{"formula": "RhAl", "sg": "P213", "case": "(110) surface", "xc": "r2SCAN", "E_surf [J m⁻²]": 2.28}
{"formula": "MgGa2Al2O7(30-1) surface", "sg": "P2_1/m", "xc": "r2SCAN", "E_surf [J m⁻²]": 1.45}
{"formula": "KNbTeO6(111) surface", "sg": "P4_1", "xc": "r2SCAN", "E_surf [J m⁻²]": 0.97}
{"formula": "Li3YSb2", "sg": "P-3m1", "case": "(01-12) surface", "xc": "r2SCAN+rVV10", "E_surf [J m⁻²]": 0.74}
{"formula": "K15Sc7Ir8O30(203) surface", "sg": "C2/m", "xc": "r2SCAN", "remark": "perhaps lowered by a distortion", "E_surf [J m⁻²]": 1.01}
{"formula": "Ti7Si3N9", "sg": "P3m1", "case": "(0001) surface", "xc": "r2SCAN", "E_surf [J m⁻²]": 0.04}
{"formula": "Sc2Si2O7(201) surface", "sg": "P4_32_12", "xc": "r2SCAN", "E_surf [J m⁻²]": 1.44}
{"formula": "AgCuGaBS4(102) surface", "sg": "I-4", "xc": "r2SCAN+rVV10", "E_surf [J m⁻²]": 0.65}
{"formula": "TiSeS(10-12) surface", "sg": "P6_3mc", "xc": "r2SCAN+rVV10", "remark": "may be polar", "E_surf [J m⁻²]": 0.66}
{"formula": "Cu24Al7Sn", "sg": "Fm-3m", "case": "(100) surface", "xc": "PBEsol", "E_surf [J m⁻²]": 1.75}
{"formula": "Zr3WC4(100) surface", "sg": "Cmmm", "xc": "r2SCAN", "E_surf [J m⁻²]": 1.62}
{"formula": "Ta3Ir4Al2Sb3(012) surface", "sg": "Fmm2", "xc": "r2SCAN+rVV10", "remark": "may be polar", "E_surf [J m⁻²]": 2.26}
{"formula": "ScTaFe2(111) surface", "sg": "Fm-3m", "xc": "r2SCAN", "E_surf [J m⁻²]": 2.30}
{"formula": "Ac3Se4(310) surface", "sg": "I-43d", "xc": "r2SCAN", "E_surf [J m⁻²]": 0.65}
{"formula": "LaSi2(110) surface", "sg": "P4_2/mmc", "xc": "r2SCAN", "E_surf [J m⁻²]": 0.80}
{"formula": "Li2RuAl(210) surface", "sg": "F-43m", "xc": "r2SCAN", "E_surf [J m⁻²]": 1.48}
{"formula": "Ti3NbGaGe7(110) surface", "sg": "C2", "xc": "r2SCAN", "E_surf [J m⁻²]": 1.39}
{"formula": "Mg3TaN4(001) surface", "sg": "I4/mmm", "xc": "r2SCAN", "E_surf [J m⁻²]": 0.86}
{"formula": "Ag6Al8S15", "sg": "F23", "case": "(100) surface", "xc": "r2SCAN+rVV10", "remark": "may be polar", "E_surf [J m⁻²]": 0.45}
{"formula": "AgTaO3", "sg": "R-3c", "case": "(01-18) surface", "xc": "r2SCAN", "E_surf [J m⁻²]": 1.00}
{"formula": "perovskite SrHfS3(001) surface", "xc": "r2SCAN", "E_surf [J m⁻²]": 0.67}
{"formula": "Hf4ReMnIr2", "sg": "R-3m", "case": "(01-18) surface, no spin", "xc": "r2SCAN", "E_surf [J m⁻²]": 2.64}
{"formula": "Cu3Sn2Ta2O12(111) surface", "sg": "Pn-3", "xc": "r2SCAN+U", "remark": "may be polar", "E_surf [J m⁻²]": 1.73}
{"formula": "MnVW4Se12", "sg": "P1", "case": "(001) surface", "xc": "r2SCAN+rVV10", "E_surf [J m⁻²]": 0.18}